{"formula": "Bi2Co2O5", "sg": "Pnc2", "xc": "r2SCAN+U+rVV10", "largest site-resolved magnetic moment [μ_B]": 2.51, "saturation magnetization [T]": 0.00, "energetic preference for ferromagnetism over the lowest-lying alternative ordering [meV per magnetic atom]": -18}
{"formula": "Nb2V4CrMnSiB4", "sg": "P4/mcc", "xc": "r2SCAN meta-GGA", "largest site-resolved magnetic moment [μ_B]": 1.57, "saturation magnetization [T]": 0.00, "abs(P(EF)) [%]": 0.00, "energetic preference for ferromagnetism over the lowest-lying alternative ordering [meV per magnetic atom]": -11}